First-principles data

SrZnO2 (space group R-3m), P substituting for O, 1 in 14; EV93; net spin moment of the cell 0.999 μB; largest spin moment on one atom 0.326 μB